{"compound": "PF(ads) on CoSi₂(110) with Co/Si termination", "method": "rev-vdW-DF2", "net Bader charge on the adsorbate [e]": -0.50, "work function change on adsorption (one adsorbate per 1.21 nm²) [eV]": 0.15, "highest harmonic wavenumber of the adsorbate [cm-1]": 735}
{"compound": "Y₂O₃ (amorphous)", "system": "reaction Y-O + HBr → Y-Br + H-O of one molecule with one Y-O bond, at one 2.28 Å bond picked for a low transition state and for a low product, with the attacked Y bonded to 5 O, and the leaving O to 4 Y at angles of 92°, 92° and 132° to the bond", "method": "PBE0-D3(BJ) on r2SCAN+rVV10 geometries", "remark": "a learned potential made the glass; the molecule falls apart with no barrier; the attacked bond doesn't fully break", "theoretical gap of the cell at Γ (in the product) [eV]": 5.86}